When Ta2AlCo5 [C222] is calculated with r²SCAN, the mean bond length at the Co site for 12-fold coordination is 2.619 Å.